{"compound": "SSeTi2", "space_group": "Imm2", "system": "+0.75% biaxial strain in the (100) plane", "method": "DFT (LDA)", "remark": "doubtful", "electronic density of states near the Fermi level (within about 0.2 eV) [states/eV per atom]": 0.189}
{"compound": "TiCoSi", "space_group": "P-62m", "system": "-2% uniaxial strain along [1-100]", "method": "DFT-PBEsol", "electronic density of states near the Fermi level (within about 0.2 eV) [states/eV per atom]": 0.706}
{"compound": "omega-Ta", "space_group": "P6/mmm", "method": "RPBE", "electronic density of states near the Fermi level (within about 0.2 eV) [states/eV per atom]": 1.109, "average electron speed at the Fermi level [10⁵ m/s]": 4.334}
{"compound": "SiTi", "space_group": "Cmmm", "method": "RPBE", "electronic density of states near the Fermi level (within about 0.2 eV) [states/eV per atom]": 0.586}